First-principles data

Task: estimate the HSE06 on r2SCAN geometries result for an O atom (bonded to 2 In and 1 Ga; 3.56 Å from the defect) at interstitial H (charge -1; as a hydroxyl; nearest metals Zn at 2.5 Å, In at 2.7 Å, Ga at 2.8 Å, In at 2.8 Å and In at 3.0 Å) in non-crystalline In–Ga–Zn oxide with [In]:[Ga]:[Zn] = 1:3:2 (remark: such values missed their lab check; a learned potential made the glass; metals trap two of the electrons, and in HSE06 such forms are almost never as stable as charge +1; includes a lasting rearrangement of the glass).
Answer: nuclear quadrupole coupling constant C_Q of ¹⁷O 6.08 MHz